Calculations on the band of the N-H stretch of weakly hydrogen-bonded NH2 bonded to Hf and Si (the lower in wavenumber of 2 such; one mode per cell) at the reacting site after the step N-H* + Hf(NEtMe)4 → N-Hf(NEtMe)3* + HNEtMe on α-cristobalite SiO2(101) at a coverage of 4.9 NH2 nm⁻² (lateral cell size 1.6 nm²) with r2SCAN+rVV10 (remark: one of several forms of this termination; the product may have lower forms) yield a mean length of the stretching bonds of 1.027 Å, a Cartesian force constant between the bond's two atoms (along the bond) of 36.8 eV/Å² and a hydrogen-bond length from H to N of 2.35 Å. With RPBE//r2SCAN+rVV10, we obtain for the removal of one surface atom as GeBr4(g) on GeO2(110) (rutile, initially clean) + 3.7 HBr(ads) per nm² (lateral cell area of 1.07 nm²) (remark: not checked against measurements; an upper bound; sensitive to the slab's thickness) a removal energy (at the easiest site found, with any ligands taken from the surface) of 0.85 eV. Calculations on N2O on hydroxylated rutile SnO2 (110) with 4.7 on-top OH and 4.7 bridging OH groups per nm² (not dissociated, surface concentration 0.78E14 cm-2) with HSE06-D3//r2SCAN+rVV10 (remark: not checked against measurements; depends on the slab's thickness) yield an adsorption energy (negative if bound) of -0.27 eV. Calculations on an O atom (bonded to 2 Ga and 1 Zn; 2.86 Å from the defect) at interstitial H (charge -1; as H on metal; nearest metals Ga at 1.7 Å, Zn at 1.8 Å, Zn at 2.3 Å, Ga at 2.4 Å and Ga at 3.5 Å) in In-Ga-Zn oxide (amorphous, 1:1:2 metal atomic ratio) with r2SCAN meta-GGA (remark: such values missed their lab check; a learned potential made the glass; usually not the lowest form at this charge) yield a quadrupole coupling C_Q of ¹⁷O of 5.37 MHz and a field-gradient asymmetry η of 0.47. Calculations on gaseous Al(nPr)Cl (name: chloro(propyl)aluminium) with binary-encounter-Bethe (BEB) theory on G0W0 levels//ωB97X-D3(BJ) (remark: not checked against measurements) yield an electron-impact ionization rate coefficient (Maxwellian electrons, kT = 2 eV) of 5.9e-16 m³/s, an electron-impact ionization rate coefficient (Maxwellian electrons, kT = 3 eV) of 4.1e-15 m³/s, an electron-impact ionization rate coefficient (Maxwellian electrons, kT = 5 eV) of 2.5e-14 m³/s and an electron-impact ionization rate coefficient (Maxwellian electrons, kT = 10 eV) of 1.2e-13 m³/s. With PBEsol ΔSCF on r2SCAN geometries, we obtain for C on O's site next to Zr on Al's site in α-Al2O3 (R-3c) (charge -1, atom: Zr with 1 C at 1.96 Å and 5 O at 2.00 to 2.23 Å, part of the defect) (remark: such values missed their lab check, which had only other elements) a core-level Zr 3d binding-energy shift (relative to Zr on Al's site at charge +1) of -3.12 eV. Calculations on a regular O atom near the interface of amorphous SiO2 on rutile SnO2(101) (1.9 Å into the amorphous SiO2 from interface 1, total charge +1, reaction: O-H → H on another O, sought towards the channel's middle) with HSE06 + transition-state theory with a kT/h prefactor (remark: one path at one site in one model; a route with other bond changes is lower; not checked against measurements) yield a log10 of the zero-point-corrected forward rate per second (at 125 °C) of 0.8, a log10 of the zero-point-corrected forward rate per second (at 400 °C) of 6.0, a log10 of the zero-point-corrected reverse rate per second (at 125 °C) of 10.5 and a log10 of the zero-point-corrected reverse rate per second (at 400 °C) of 11.7. With r2SCAN meta-GGA, we obtain for diffusion of the O vacancy along the (100) twin boundary in monoclinic HfO2 (charge 0) (remark: this method missed its lab check; not relaxed in its magnetic state) a migration barrier (along [001]) of 1.79 eV, a migration barrier in the easiest direction minus the bulk's of -0.16 eV and a migration barrier in the easiest direction minus the bulk's, plus the segregation energy of -0.14 eV. With BEEF-vdW on rescaled rev-vdW-DF2 geometries, we obtain for N out-diffusion at Si-terminated ZrSi2(021) (axes c < a < b, the most weakly bound atom of an adsorbed layer of 9.8 N atoms/nm² (6 per cell), with the others left on the surface, from its most stable site up to 2.58 Å deep to that on the surface) (remark: not checked against measurements; the layer reconstructs the surface, and other reconstructions may be lower; metastable, as a structure with one of the layer's atoms under the surface lies lower; not the effective barrier, as the route passes a lower minimum that would trap the atom) an energy of the saddle point relative to the starting site (without zero-point energy) of 0.29 eV. Calculations on randomly distributed substitutional F on Cu sites in Cu (#225) (defect-to-lattice-site ratio 2.9:100) with DFT (PBEsol) (remark: many defects may have changed form on relaxing) yield a density of states at the Fermi level of 0.30 states/(eV atom). Calculations on the reaction Ru(EtCp)2* → Ru(cyclo[C(CHCH3)CHCHCHCH])(EtCp)* + H* on Al-terminated RuAl(100) precovered with 22.3 Ru per nm² (simulation cell of 1.61 nm² in the surface plane) with harmonic transition-state theory on r2SCAN+rVV10//rev-vdW-DF2 (remark: the same calculation in rev-vdW-DF2 missed its lab check on clean surfaces' barriers; may include the slab's own magnetism; the search may have missed a lower arrangement of the layer; may be too fast, as any rise to the separated fragments isn't counted) yield a log10 of the reaction probability per collision from the gas (300 °C) of 0.0. Calculations on the reaction Ru(PF3)5* → Ru(PF3)4* + PF3* on Ru(0001) precovered with 5.0 O per nm² (1.59 nm² cell) with optB88-vdW//rev-vdW-DF2 (remark: the same calculation in rev-vdW-DF2 missed its lab check on clean surfaces' barriers; the barrier may be too high, as the path starts above the reactants' lowest state; further bonds break past the saddle) yield an activation barrier from the adsorbed reactant of 1.56 eV and an energy of the transition state relative to the gas-phase reactant of 0.64 eV. Calculations on the ligand transfer F* + BCl3 → Cl* + BFCl2, which hands Cl to a top Li atom (originally bonded to 5 F) on (100)-oriented LiF surface (lateral cell area of 1.18 nm²) with ωB97M-V//r2SCAN+rVV10 (remark: r2SCAN+rVV10 missed its lab check on barriers; a lower path may exist; a more strongly bound state lies off this path; the saddle may be that of another motion) yield an overall barrier (largest rise from any state to a later one, desorption included) of 0.54 eV. Calculations on an O atom (neighbours Zn at 1.94 Å (which has 5 O), Zn at 2.02 Å (4 O), In at 2.08 Å (5 O), Zn at 2.19 Å (4 O); 2.21 Å from the defect) at an O vacancy with one H 4.2 Å away (charge -1; as H on metal; the missing O was bonded to 1 In and 3 Zn; the metals nearest to the vacant site are Ga at 1.5 Å, In at 1.8 Å, Zn at 2.5 Å, Zn at 2.6 Å and Zn at 3.3 Å) in In-Ga-Zn oxide (amorphous, 1:1:4 metal atomic ratio) with LAK on r2SCAN geometries (remark: such values missed their lab check; a learned potential made the glass; metals trap two of the electrons, and in HSE06 such forms are almost never as stable as charge +1) yield a quadrupole coupling C_Q of ¹⁷O of 3.43 MHz and a field-gradient asymmetry η of 0.34. With PBEsol ΔSCF on HSE06 geometries, we obtain for an O atom (bonded to 3 Zr at 2.09 to 2.21 Å; 2.5 Å from the defect's centre; 2.7 Å into the amorphous ZrO2 from the interface) at an O vacancy (charge -2; 4.2 Å into the amorphous ZrO2 from the interface) in a stack of amorphous ZrO2 on amorphous Al2O3 (remark: atoms' shifts narrowly missed their lab check; one small model of the interface) a core-level O 1s binding-energy shift (relative to the mean line inside the amorphous ZrO2 without the defect) of -0.52 eV, an initial-state part of the O 1s shift (relative to the mean line inside the amorphous ZrO2 without the defect) of -0.38 eV and a final-state (screening) part of the O 1s shift (relative to the mean line inside the amorphous ZrO2 without the defect) of -0.14 eV. Calculations on interstitial Pt in HfZrO4 (P-1) (an ordered alloy) with DD-RSH-CAM (remark: a further charge may be stable; a lower state may be missing; this method missed its lab check) yield a highest stable charge of 4 e and a lowest stable charge of -2 e.